Simulation summary

Task: estimate the r²SCAN+rVV10 result for α-HIO<sub>3</sub>.
Answer: net magnetic moment μ 0.00 μ_B/atom

Q: What does HSE06 give for spinel Rh<sub>2</sub>MnO<sub>4</sub>?
A: The net magnetic moment μ is 0.00 μ_B/atom.

Q: What does r2SCAN give for tetragonal Mg<sub>2</sub>TeSe [P-4m2]?
A: The net magnetic moment μ is 0.00 μ_B/atom.

Task: estimate the PBEsol result for rock-salt PaN.
Answer: net magnetic moment μ 0.00 μ_B/atom